Compound & Symmetry & System & Functional & Density of states within about 0.4 eV of the Fermi energy [states/eV per atom] \\
\hline
Au$_{2}$Mg$_{4}$Ca & P4$_{2}$/mnm, #136 & neutral Mg vacancy ($\mathrm{V_{Mg}}$), 28-atom cell & MS1 & 0.401 \\